Calculated properties

monoclinic ZrO2 [P21/c], Au on Zr's site, charge -2, spin 1/2, about C1 symmetry, nucleus: Zr with 7 O at 2.00 to 2.28 Å, 3.67 Å from the atom with the most spin / DFT-HSE06 (remark: hardly checked against measurements for such a metal; the isotropic part is numerically unsure by about 3 MHz; the isotropic part lacks core polarization) / ⁹¹Zr Fermi contact term A_iso -6.46 MHz